{"compound": "orthorhombic Rb2Ni3Te4", "space_group": "Fmmm", "method": "r2SCAN+rVV10", "Te 5p PDOS per atom integrated over occupied states": 4.6, "occupied Te 5p band center relative to the valence band maximum [eV]": -3.37}